First-principles data

crystal & symmetry & system & functional & remark & result & lab value \\
\hline
beta′-CdAg & - & - & DFT (PBEsol) & - & bulk modulus K 98 GPa & - \\
alumina & R$\bar{3}$, rhombohedral & +2% uniaxial deformation along [0001] & DFT (r2SCAN) & - & electron effective mass m* 0.40 m₀ & - \\
indium niobate & P$\bar{4}$m2, tetragonal & at 4 gigapascals & DFT (PBEsol) & - & a-axis length 3.488 Å; unit-cell parameter c 5.383 Å; theoretical density 6.892 g cm⁻³; mean distance to the closest neighbouring atom 2.013 Å; smallest first-neighbour distance of niobium 1.948 Å; maximum distance from Nb to its first-shell neighbors 1.948 Å & - \\
zinc-blende ZnS & - & (001) plane strained biaxially by +1%, remaining dimensions unchanged & DFT (PBE) & - & calculated E$_{g}$ (direct) 2.015 eV & unstrained ZnS (sphalerite, F-43m): band gap = 3.6 eV \\
zinc-blende beryllium selenide & - & -1.2% uniaxial deformation along [111] & rSCAN & - & calculated E$_{g}$ (direct) 4.970 eV & unstrained BeSe (zincblende, F-43m): smallest direct gap = 5.5 eV (direct gap at zone centre) \\
lithium hexafluoroarsenate & R$\bar{3}$, rhombohedral & biaxially strained by +0.8% in the (0001) plane & DFT (PBEsol) & - & calculated E$_{g}$ (direct) 5.001 eV & - \\
ordered Zr$_{0.75}$Ti$_{0.25}$N & P4/mmm, tetragonal & - & DFT (PBE) & without LO-TO splitting & maximum zone-center phonon frequency (no LO-TO splitting) 599 cm-1 & - \\
Sn$_{3}$SeS$_{5}$ & - & two-dimensional crystal & MS2 & - & calculated E$_{g}$ (direct) 2.103 eV & - \\